Boltzmann equation in PET-OMat, on a structure that the potential relaxed and DFT didn't, with U's mass set to 175 predicts that UVB2O6 [R-3] (temperature: 300, grain: 50, mass of: U, mass: 175.0) has an average κL at 300 K (MLIP, BTE, one element's mass modified) of 8.94 W/mK, a largest eigenvalue of the κl tensor at 300 K (Peierls–Boltzmann equation, machine-learned force field, mass of one species rescaled) of 9.01 W/mK, a smallest principal value of the MLIP-based BTE lattice thermal conductivity tensor at 300 K with the mass of one element artificially altered of 8.81 W/mK, a ratio of κph along the most conductive direction to that along the least conductive at 300 K with one element assigned a different mass (Boltzmann transport, ML force field) of 1.02, a directionally averaged lattice thermal conductivity of the isotopically pure crystal at 300 K from the Boltzmann transport equation using a machine-learned interatomic potential, with a modified mass for one element of 8.99 W/mK and a mean relative phonon linewidth at 300 K (BTE, machine-learning potential, one element's mass changed) of 1.80 %.
Boltzmann equation in PET-MAD, on a structure that the potential relaxed and DFT didn't, with Cu's mass set to 6.9 gives BeCu2GeS4 [I-4, no. 82] (temperature: 300, grain: 20, mass of: Cu, mass: 6.9) an average κL at 300 K (MLIP, BTE, one element's mass modified) of 27.57 W/mK, a largest eigenvalue of the κl tensor at 300 K (Peierls–Boltzmann equation, machine-learned force field, mass of one species rescaled) of 27.97 W/mK, a smallest principal value of the MLIP-based BTE lattice thermal conductivity tensor at 300 K with the mass of one element artificially altered of 26.76 W/mK, a ratio of κph along the most conductive direction to that along the least conductive at 300 K with one element assigned a different mass (Boltzmann transport, ML force field) of 1.05, a directionally averaged lattice thermal conductivity of the isotopically pure crystal at 300 K from the Boltzmann transport equation using a machine-learned interatomic potential, with a modified mass for one element of 29.54 W/mK and a mean relative phonon linewidth at 300 K (BTE, machine-learning potential, one element's mass changed) of 2.80 %.
Boltzmann equation in PET-OMat, on a structure that the potential relaxed and DFT didn't, with La's mass set to 209 gives GaLaMnO5 [Pbam, no. 55] (temperature: 300, mass of: La, mass: 209.0) an average κL at 300 K (MLIP, BTE, one element's mass modified) of 4.08 W/mK, a largest eigenvalue of the κl tensor at 300 K (Peierls–Boltzmann equation, machine-learned force field, mass of one species rescaled) of 4.60 W/mK, a smallest principal value of the MLIP-based BTE lattice thermal conductivity tensor at 300 K with the mass of one element artificially altered of 3.79 W/mK, a ratio of κph along the most conductive direction to that along the least conductive at 300 K with one element assigned a different mass (Boltzmann transport, ML force field) of 1.22, a directionally averaged lattice thermal conductivity of the isotopically pure crystal at 300 K from the Boltzmann transport equation using a machine-learned interatomic potential, with a modified mass for one element of 4.09 W/mK and a mean relative phonon linewidth at 300 K (BTE, machine-learning potential, one element's mass changed) of 2.37 %.
Boltzmann equation in PET-MAD, on a structure that the potential relaxed and DFT didn't, with Ba's mass set to 40 gives barium nickelate [P6_3/mmc, no. 194] (temperature: 300, mass of: Ba, mass: 40.0) an average κL at 300 K (MLIP, BTE, one element's mass modified) of 14.37 W/mK, a largest eigenvalue of the κl tensor at 300 K (Peierls–Boltzmann equation, machine-learned force field, mass of one species rescaled) of 34.76 W/mK, a smallest principal value of the MLIP-based BTE lattice thermal conductivity tensor at 300 K with the mass of one element artificially altered of 4.18 W/mK, a ratio of κph along the most conductive direction to that along the least conductive at 300 K with one element assigned a different mass (Boltzmann transport, ML force field) of 8.32, a directionally averaged lattice thermal conductivity of the isotopically pure crystal at 300 K from the Boltzmann transport equation using a machine-learned interatomic potential, with a modified mass for one element of 15.10 W/mK and a mean relative phonon linewidth at 300 K (BTE, machine-learning potential, one element's mass changed) of 1.46 %.